First-principles data

## half-Heusler titanium cobalt antimonide
revPBE+D3 results
ΔEf: -0.7 eV atom⁻¹

## alpha-Ta5Si3 [I4/mcm]
LDA results
ΔEf: -0.7 eV atom⁻¹
experimental value: formation enthalpy -334.7 kJ/mol (tetragonal, 298 K)

## 7M-calcium pyrotantalate
r2SCAN0 results
ΔEf: -3.4 eV atom⁻¹

## skutterudite LaRu₄Sb₁₂
SCAN results
single-crystal elastic constant C33: 215 GPa
single-crystal elastic constant C44: 45.0 GPa
single-crystal elastic constant C66: 45.0 GPa

## YbAl2 [Fd-3m]
MACE-MPA-0 (a learned potential that was trained on PBE), at its own relaxed structure and not DFT's results
ΔEf: -0.4 eV atom⁻¹

## KYbW₂O₈ (potassium ytterbium double tungstate) [C2/c, monoclinic]
vdW-DF-cx results
unit-cell edge length a: 10.603 Å
b: 10.290 Å
lattice parameter c: 7.472 Å
β: 130.52 deg

## Cu2ZnSnS4 [I-4], on the r2SCAN structure
HISS results
theoretical band gap: 1.8 eV

## CaPtO₃ [Cmcm, orthorhombic]
PET-OMat, Reuss's bound at 300 K, on a structure that the potential relaxed and DFT didn't results
compression modulus: 137 GPa